Crystal & Symmetry & System & Method & Remark & Result & experimental value \\
\hline
GaZn4Pt2Si & P-62m & - & DFT (PBEsol) & - & formation energy -0.4 eV per atom & - \\
Cu3Ni2Co2 & Imm2 & external pressure of 16 GPa & optB88-vdW & - & density of states within about 0.2 eV of the Fermi level 1.012 states/eV per atom; spin polarisation near the Fermi level -66.58 %; largest spin moment on one atom 1.458 μB & - \\
Nb3V3Ge2Si & P-62m & moments aligned ferromagnetically & DFT (PBEsol) & - & volume 15 Å³ per atom & - \\
TlSeO2F & P21/m & - & hybrid DFT (HSE06) & - & computed band gap 3.9 eV & - \\
RuBaN3 & C2/m & - & DFT (r2SCAN) & - & density 4.700 g/cm³; mean distance to the nearest neighbour 1.785 Å; lattice constant a 11.49 Å; lattice constant b 4.808 Å; lattice constant c 7.179 Å; β of the conventional cell 92.52 ° & - \\
Y3PtLi2 & P-3m1 & - & DFT (PBEsol) & - & density of states within about 0.2 eV of the Fermi level 0.625 states/eV per atom & - \\
HgCu5 & Cmmm & - & MACE-MPA-0 (machine-learned potential) & - & bulk modulus 116 GPa & - \\
BiGaNa & C2/m & applied [100]–[010] shear of +1.2% & DFT (r2SCAN) & doubtful: the cell may not be fully relaxed & mean distance to the nearest neighbour 2.822 Å; shortest distance from Bi to its first shell of neighbours 2.822 Å; longest distance from Bi to its first shell of neighbours 3.282 Å & - \\
LiBiO2 & P21/m & - & rev-vdW-DF2 & - & density 6.998 g/cm³; mean distance to the nearest neighbour 1.965 Å; lattice constant a 5.080 Å; lattice constant b 3.559 Å; lattice constant c 6.596 Å; β of the conventional cell 99.45 ° & - \\
SnPb2CdS4 & C2/m & - & DFT (r2SCAN) & - & volume 25 Å³ per atom & - \\
SnLi2F6 & P-31m & - & SevenNet-0 (machine-learned potential) & - & volume 11 Å³ per atom & - \\
ZnMgO2 & Cm & - & DFT (r2SCAN) & - & formation energy -2.3 eV per atom & - \\
Al2InTlPo4 & P4/nbm & - & hybrid DFT (HSE06) & - & formation energy -0.4 eV per atom & - \\
Tl2PbSe2O8 & R-3m & - & DFT (r2SCAN) & - & volume 16 Å³ per atom & - \\
Si5GeSn4 & R3m & - & DFT (r2SCAN) & - & lattice constant a 4.190 Å; lattice constant c 51.22 Å; density 4.400 g/cm³; mean distance to the nearest neighbour 2.451 Å; shortest distance from Sn to its first shell of neighbours 2.579 Å; longest distance from Sn to its first shell of neighbours 2.833 Å & - \\
AlCr & Fd-3m & - & rMS-RPBEl & - & net magnetic moment 0.0 μB per atom & - \\
Au2BeGeSe4 & Ama2 & at the lattice parameters of BeAg2GeSe4 & DFT (PBEsol) & - & mean distance to the nearest neighbour 2.332 Å; mean distance from the Au site to its 4 nearest neighbours 2.566 Å & - \\
Ni4Hf8As3P & Cm & - & rev-vdW-DF2 & - & density of states within about 0.4 eV of the Fermi level 0.646 states/eV per atom & - \\
Al4ZrHf & F-43m & - & SCAN & - & density of states within about 0.2 eV of the Fermi level 0.323 states/eV per atom & - \\
stibnite Sb2S3 & - & applied [001]–[010] shear of +1.5% & r²SCAN+D3(BJ) & - & mean electron effective mass 0.41 electron masses & - \\
Sc3Au2Cu & P-3m1 & - & DFT (PBEsol) & - & lowest optical phonon at the zone centre (negative if imaginary) 29.56 cm⁻¹ & - \\
CuLa2N3 & Immm & +2.4% (100) biaxial strain & DFT (r2SCAN) & - & longest distance from Cu to its first shell of neighbours 2.009 Å; strain normal to the (100) plane -1.893 % & - \\
Sc2MgSiN4 & I-42m & at the lattice parameters of MgGa2SiN4 & mBJ & - & mean electron effective mass 0.91 electron masses & - \\
Pt & Fm-3m & - & DFT (r2SCAN) & - & lattice constant a 3.944 Å; density 21.12 g/cm³; mean distance to the nearest neighbour 2.789 Å; shortest distance from Pt to its first shell of neighbours 2.789 Å; longest distance from Pt to its first shell of neighbours 2.789 Å & a = 3.92 Å (cubic), density = 21.45 g/cm³ (pure) \\